Simulation summary

monoclinic P21/c ZrO₂ with 6.25% cation-site Sc doping and 1.56% of O sites vacant for charge compensation, εxx = εyy = +1% referred to the polar phase's (111) plane, this phase's own lowest-energy orientation, one SQS realization, Zr₃₀Sc₂O₆₃ | r2SCAN+rVV10 | effective coordination number of Sc: 6.1 | mean bond length of Sc: 2.123 Å | effective coordination number of Zr: 6.6 | mean bond length of Zr: 2.133 Å | effective coordination number of O: 3.4 | mean bond length of O: 2.129 Å
antipolar orthorhombic (Pbca) Hf₀.₅Zr₀.₅O₂ doped with 6.25 cat.% Sc, charge-compensated by oxygen vacancies on 1.56% of the O sites, εxx = εyy = +2% referred to the polar phase's (001) plane, this phase's own lowest-energy orientation, one SQS realization, Hf₁₅Zr₁₅Sc₂O₆₃ | r2SCAN+rVV10 | effective coordination number of Sc: 6.3 | mean bond length of Sc: 2.158 Å | effective coordination number of Hf: 6.8 | mean bond length of Hf: 2.144 Å | effective coordination number of Zr: 6.7 | mean bond length of Zr: 2.156 Å